{"formula": "K₂MgGeCl₆", "sg": "R3̄", "xc": "AM05", "volume [Å³ per atom]": 26.2}
{"formula": "alpha-NaAlO₂", "xc": "GAM", "volume [Å³ per atom]": 9.8}
{"formula": "Cs2KNaOI2", "sg": "Immm", "case": "-1.2% biaxial strain in the (001) plane", "xc": "r2SCAN", "volume [Å³ per atom]": 37.3}
{"formula": "CdZn₂Se₃", "sg": "P3m1", "case": "at 4.5 GPa", "xc": "HISS", "volume [Å³ per atom]": 23.0}